We ran LDA on HfGe5N4O6 (Cm) (remark: doubtful: it includes the strain energy of another functional's geometry) and found that its formation energy referenced to the Cmcm phases of Hf3N2O3 and Ge3N2O3 is 66.52 meV atom⁻¹.
When orthorhombic Hf3Ge3N4O6 (Amm2, orthorhombic) is calculated with r2SCAN+rVV10 (remark: doubtful: the cell and its end members may not have kept one structure), the formation energy referenced to the Cmcm phases of Hf3N2O3 and Ge3N2O3 is 110.5 meV atom⁻¹.
We ran r2SCAN+rVV10 on orthorhombic Hf2GeN2O3 (Cmc21, orthorhombic) (remark: doubtful: the cell and its end members may not have kept one structure) and found that its formation energy referenced to the Cmcm phases of Hf3N2O3 and Ge3N2O3 is 81.80 meV atom⁻¹.